DFT results

[r²SCAN] Na2BrCl (space group R-3m): computed lowest direct bandgap = 5.06 eV